DD-RSH-CAM predicts that an interstitial Cu atom in B3 aluminum antimonide (remark: the guest may have taken a host atom's site) has a nearest-neighbour Cu–Al distance, charge state -1 of 2.42 Å.